HSE06 gives interstitial H next to interstitial O in alpha-Al2O3 (space group R-3c) (charge 0, spin 1/2, about C1 symmetry, nucleus: Al with 6 O at 1.84 to 2.06 Å, 1.89 Å from the atom with the most spin) (remark: this charge is never the stable one; the isotropic part lacks core polarization) a ²⁷Al isotropic hyperfine coupling constant of -12.9 MHz and an axial part b of the aluminum-27 hyperfine interaction (A∥ = A_iso + 2b) of 0.82 MHz.